DFT results

With r2SCAN, we obtain for N on O's site with added F near the interface of amorphous SiO2 on amorphous InGaZnO4 (6.5 Å into the amorphous InGaZnO4 from interface 1) (remark: one site in one model; a metastable level in HSE06; the glass itself may hold the carrier; includes a wider rearrangement of the stack; an unsure charge correction; the same calculation in HSE06 missed its lab check) a +6/+5 trap level above the valence band edge of amorphous InGaZnO4 of 0.89 eV.